First-principles data

Experiment gives bulk In2S3 (β, I41/amd) a smallest direct gap of 2.0 eV (300 K, optical). According to HSE06@PBE, the (0001) face of corundum-type In2S3 (film thickness 5.8 Å) has a calculated Eg^dir of 2.372 eV.
According to DFT (PBE), neutral V_Te (site 2 of 3) in monoclinic NbTe2 (C2/m) (supercell of 27 atoms, under niobium-rich conditions) (remark: doubtful: it includes the strain energy of another functional's geometry) has a formation energy E_f of 1.26 eV.
According to SevenNet-0 (machine-learned potential), CsTlTiF6 (P3m1) has a highest Γ-point phonon frequency of the simulation cell of 571.9 1/cm.
According to DFT (PBEsol), the (100) surface of ZrTa2Ga9 (C2/m) (20.7 Å film) has a workfunction of 4.29 eV.
According to SevenNet-0 (machine-learned potential), a neutral Sn vacancy in SnGeO4 (P2/c) (24-atom cell, from the pure elements) has a formation energy E_f of 10.59 eV.
At the PBE+D3(BJ) level, MgCd5 (P-62m) (remark: doubtful: it includes the strain energy of another functional's geometry) shows a mixing energy relative to Cd and Mg in the P63/mmc structure of -23.23 meV atom⁻¹.
At the rev-vdW-DF2 level, Bi_Te in NbWS3Te (P3m1) (biaxially strained by +0.8% in the ordered crystal's own (0001) plane, 1 out of 4) shows a cell parameter a of 3.338 Å, a c of 12.55 Å, an average distance from the dopant site to its 3 nearest neighbors of 2.961 Å and a change in average atomic volume of 0.193 %.
At the SevenNet-0 (machine-learned potential) level, the (101) face of L10-ordered MnGa (film thickness 6.5 Å) shows a surface energy per unit area of 1.28 J m⁻².